When orthorhombic Na2InMoF8 (#65) is calculated with r²SCAN+U, the me* is 0.77 m₀.

We ran r2SCAN meta-GGA on monoclinic NaCaBe2(BO3)2F (#9) and found that its mean net atomic charge of Na from Bader analysis is 0.90 e, its mean net atomic charge of Ca from Bader analysis is 1.64 e, its mean net atomic charge of Be from Bader analysis is 1.77 e, its mean net atomic charge of B from Bader analysis is 2.42 e, its mean net atomic charge of O from Bader analysis is -1.66 e and its mean net atomic charge of F from Bader analysis is -0.93 e.

When LaNbGa (P4/nmm) is calculated with r2SCAN meta-GGA, the bare Drude plasma energy is 3.39 eV, the lowest unscreened intraband plasma energy over electric-field directions is 1.95 eV, the lowest plasmon excitation energy is 13.82 eV, the αs (opaque sample) is 44 %, the visible transmittance T_vis at a film thickness of 10 nm is 22 % and the spectral width of the hyperbolic regime is 0.00 eV.

When tetragonal Y2CuGa12 (#125) is calculated with r2SCAN meta-GGA, the occupation n_4p per Ga atom is 2.1 and the EF-referenced center of mass of the occupied Ga 4p partial DOS is -4.02 eV.

When TaIrSe4 (Pmn21) is calculated with r²SCAN+rVV10, the mean Bader basin volume V_Bader of Ir is 16.7 Å³, the mean Bader basin volume V_Bader of Ta is 12.7 Å³ and the mean Bader basin volume V_Bader of Se is 25.5 Å³.

We ran r2SCAN meta-GGA on monoclinic Zr2CoGa2 (#12) and found that its shear modulus μ is 63.6 GPa, its elastic modulus (E) is 163 GPa, its Poisson's ratio σ is 0.28, its calculated density is 7.32 g cm⁻³, its bulk modulus B is 125 GPa and its universal anisotropy index (5G_V/GR + KV/KR − 6) is 0.92.

We ran r²SCAN+rVV10 on orthorhombic Sr2CaPt (#63) and found that its worst-axis ρ0λ is 64.1 ×10⁻¹⁶ Ω m².

When ScPd9Te2 (P4/mmm) is calculated with r2SCAN meta-GGA, the mean interband ε″ (800–2500 nm) is 36.

When monoclinic Sr2MgPuO6 (#14) is calculated with r2SCAN meta-GGA, the me* is 17.00 m₀.

We ran r2SCAN meta-GGA on K3Hg(NO2)4(NO3) (Pnma) and found that its energy above the convex hull is 107 meV/atom, its crystal binding energy relative to isolated atoms is 3.67 eV/atom, its calculated density is 3.13 g cm⁻³ and its heat of formation with spin-orbit effects included is -0.754 eV/atom.

When orthorhombic CsPuNbO6 (#74) is calculated with r²SCAN+U, the magnetic moment per atom is 0.00 μ_B/atom.

We ran r²SCAN+U on CaV3O(PO4)3 (P21) and found that its formation energy is -2.71 eV/atom.